Computed values

1. Ni0.375Mg0.625MoO4 (P2/c), random alloy: r2SCAN+U average nearest-neighbor distance d(Ni–O) 2.07 Å, average nearest-neighbor distance d(Mg–O) 2.09 Å
2. MnIr0.75Ga0.25 (P4/mmm), randomly substituted solid solution: r2SCAN meta-GGA average nearest-neighbor distance d(Mn–Ir) 2.67 Å, average nearest-neighbor distance d(Mn–Ga) 2.70 Å, mean separation between nearest-neighbor iridium atoms 2.76 Å, average nearest-neighbor distance d(Ir–Ga) 2.69 Å, mean separation between nearest-neighbor gallium atoms 2.93 Å
3. In0.938V0.062N (P63mc), randomly substituted solid solution: r2SCAN meta-GGA average nearest-neighbor distance d(In–N) 2.17 Å, average nearest-neighbor distance d(V–N) 1.97 Å
4. Ag0.5Cu1.5ZnSiS4 (Pc), random alloy: r2SCAN meta-GGA average nearest-neighbor distance d(Ag–S) 2.51 Å, average nearest-neighbor distance d(Cu–S) 2.32 Å
5. Ni1.5Mn1.5V2O8 (Cmce), randomly substituted solid solution: r2SCAN+U average nearest-neighbor distance d(Ni–O) 2.07 Å, average nearest-neighbor distance d(Mn–O) 2.15 Å
6. MgZnSe (Mg fraction 0.489) (F-43m), randomly substituted solid solution: r2SCAN+rVV10 average nearest-neighbor distance d(Mg–Se) 2.55 Å, average nearest-neighbor distance d(Zn–Se) 2.46 Å
7. Mo0.881Cr0.119Si2 (P6222), randomly substituted solid solution: r2SCAN meta-GGA average nearest-neighbor distance d(Mo–Si) 2.61 Å, average nearest-neighbor distance d(Cr–Si) 2.56 Å
8. Hg0.743Zn0.257Se (F-43m), random alloy: r2SCAN+rVV10 average nearest-neighbor distance d(Hg–Se) 2.66 Å, average nearest-neighbor distance d(Zn–Se) 2.46 Å
9. Zr(S0.7435O0.2565)2 (P-3m1), randomly substituted solid solution: r2SCAN+rVV10 average nearest-neighbor distance d(Zr–S) 2.57 Å, average nearest-neighbor distance d(Zr–O) 2.11 Å
10. Ca0.25Sc0.75Cu2Si2 (I4/mmm), randomly substituted solid solution: r2SCAN meta-GGA average nearest-neighbor distance d(Ca–Cu) 3.17 Å, average nearest-neighbor distance d(Ca–Si) 3.00 Å, average nearest-neighbor distance d(Sc–Cu) 3.15 Å, average nearest-neighbor distance d(Sc–Si) 2.95 Å
11. Sr2.25Ca0.75SiO (Pnma), randomly substituted solid solution: r2SCAN+rVV10 average nearest-neighbor distance d(Sr–O) 2.53 Å, average nearest-neighbor distance d(Ca–O) 2.40 Å
12. (Ta0.75Nb0.25)2O5 (C2/c), randomly substituted solid solution: r2SCAN meta-GGA average nearest-neighbor distance d(Ta–O) 2.00 Å, average nearest-neighbor distance d(Nb–O) 2.01 Å